Computed values

crystal; space group; case; method; remark; energy of substitution [eV]
rhombohedral Ba3W2O9; #167; Te on the W site, 1 in 4; r2SCAN+rVV10; -; 5.1
monoclinic Ir3PtGe4; #6; As on the Ge site (next to 4 Ir and 2 Pt), 1 in 16; r2SCAN+SOC; doubtful: it includes the strain energy of another functional's geometry; 0.1
hexagonal LaBr3; P63/m; I substituting for Br, 1 in 18; r²SCAN; -; 0.8
rhombohedral Mg6Ga5N; #167; Al on the Ga site (10-fold site), 1 in 10; GGA-PBEsol; -; 0.4
tetragonal Ti3RuCoCu; #99; W on the Ti site (next to 4 Co, 4 Ru and 6 Ti), 1 in 12; GGA-PBEsol; -; 1.6
tetradymite-type Bi2Te2Se; R-3m; Br substituting for Te, 1 in 14; PET-OMat-S+D3(BJ) (machine-learned potential); -; -0.7
cubic ScRhNiZn; #216; Pd on the Ni site, 1 in 8; optPBE-vdW; -; -0.7
cubic Ba2MgMoO6; #225; Sb on the Mg site, 1 in 4; GGA-PBEsol; -; 5.9
rhombohedral Sc4C2Bi; #166; Cd on the Bi site, 1 in 4; GGA-PBEsol; -; 0.8
triclinic Pd3Bi2MnO8; #2; Sb on the Bi site, 1 in 4; HSE; doubtful: it includes the strain energy of another functional's geometry; 0.1
monoclinic ordered In0.125Ga0.5Al0.375Sb; #8; Se on the Sb site (site 2 of 8), 1 in 24; r²SCAN; doubtful; -0.4
HfPt4S2Se8; -; Br on the Se site (site 6 of 8) in a sheet, 1 in 16; PET-MAD-S 1.6 (machine-learned potential); doubtful: the cells may differ in a second way, such as a distortion that only some of them made, so their differences needn't come from the stated change; 0.2